{"formula": "interstitial H in amorphous In-Ga oxide (In:Ga = 2:1)", "case": "180-atom sample no. 1, Fermi level at the conduction band minimum, against ½H2", "xc": "r²SCAN", "remark": "a learned potential made the glass; the activation energy is too high, to judge by measurements", "lowest formation energy plus long-range migration barrier (charge +1) [eV]": -0.12}
{"formula": "interstitial H in non-crystalline In-Ga oxide of metal ratio In:Ga = 1:5", "case": "averaged across samples, EF at the CBM, relative to half the H2 energy", "xc": "HISS", "remark": "a learned potential made the glass; the activation energy is too high, to judge by measurements", "lowest formation energy plus long-range migration barrier (charge +1) [eV]": 1.27}